{"compound": "AlZrSr₂O₆", "space_group": "I4/mmm", "system": "S atom occupying an O lattice site (S_O), 1 out of 18", "method": "HSE06", "substitution energy [eV]": 3.31}
{"compound": "CaSr₂BaSb₂O(100)", "space_group": "I4mm", "system": "9.9 Å thin film", "method": "r2SCAN", "calculated minimum direct band gap [eV]": 0.647}
{"compound": "Al₄NAs₃", "space_group": "C2", "system": "neutral vacancy on the Al sublattice (V_Al) (next to 4 As), supercell of 48 atoms", "method": "r2SCAN", "D(E) averaged from about 0.4 eV below to about 0.4 eV above E_F [states/eV per atom]": 0.132}
{"compound": "Ac₂PH₂Br", "space_group": "P3̄m1", "system": "neutral vacancy on the Ac sublattice (V_Ac), 24-atom simulation cell, with respect to the elemental phases", "method": "HSE06", "remark": "doubtful: it includes the strain energy of another functional's geometry", "ΔE_f [eV]": 7.45}
{"compound": "AgRh₂Y₃", "space_group": "P4/mmm", "method": "r2SCAN", "D(E) averaged from about 0.2 eV below to about 0.2 eV above E_F [states/eV per atom]": 0.577}
{"compound": "CdCs₂GeTe₄(100)", "space_group": "I4̄2m", "system": "9.0 Å thin film", "method": "HSE06", "calculated band gap E_g [eV]": 2.14}
{"compound": "K2CuPbN6O12", "space_group": "Fmmm", "system": "neutral K vacancy, 44-atom cell, from the pure elements", "method": "PBEsol", "ΔE_f [eV]": 3.07}
{"compound": "CoTiSi₄", "space_group": "R3̄m", "system": "Ge atom occupying a Si lattice site (Ge_Si) (6-fold site), 1 out of 16", "method": "r2SCAN", "substitution energy [eV]": 0.64}
{"compound": "scheelite dysprosium orthovanadate", "method": "HSE06", "total magnetic moment per atom [μB/atom]": 0.83}
{"compound": "Al₂Ga₆AsSb₇", "space_group": "P3m1", "system": "neutral vacancy on the Al sublattice (V_Al) (site 2 of 2), supercell of 48 atoms", "method": "r2SCAN", "mean outward relaxation of the nearest neighbours around the defect [Å]": -0.284, "displacement d_max of the most displaced host atom [Å]": 0.333}
{"compound": "K₄Cu₂SbBi", "space_group": "Amm2", "system": "Se atom occupying a Sb lattice site (Se_Sb), 1 out of 4", "method": "r2SCAN+rVV10", "remark": "doubtful", "net spin magnetic moment per cell [μB]": 0.499, "maximum site-projected spin moment [μB]": 0.012}
{"compound": "Al₄Ni₂Co", "space_group": "R3̄m", "method": "vdW-DF-cx", "D(E) averaged from about 0.2 eV below to about 0.2 eV above E_F [states/eV per atom]": 0.273}
{"compound": "TaHfN", "space_group": "P4/nmm", "method": "MACE-MPA-0 (machine-learned potential)", "atomic volume [A^3/atom]": 13.9}
{"compound": "In₂MnGeO₆", "space_group": "R3", "system": "neutral In-on-Mn antisite (In_Mn), supercell of 40 atoms", "method": "PBEsol", "remark": "doubtful: the moment doesn't fit the electron count, so bands are partly filled on this k-mesh", "D(E) averaged from about 0.4 eV below to about 0.4 eV above E_F [states/eV per atom]": 0.039, "spin polarization near the Fermi level [%]": -10.98, "net spin magnetic moment per cell [μB]": 14.94, "maximum site-projected spin moment [μB]": 4.132}
{"compound": "Cd₃S₂Te", "space_group": "P6₃mc", "system": "neutral vacancy on the S sublattice (V_S) (site 2 of 2), supercell of 48 atoms", "method": "HSE06", "calculated widest band gap in the vicinity of the Fermi level [eV]": 0.959, "calculated energy of the lowest unoccupied state relative to the highest occupied state [eV]": 0.959}
{"compound": "Mg2Cd3S5", "space_group": "R-3m", "system": "In substituting for Cd (site 2 of 2), 1 in 9", "method": "SG4", "calculated widest band gap in the vicinity of the Fermi level [eV]": 0.835, "calculated energy of the lowest unoccupied state relative to the highest occupied state [eV]": 0.000}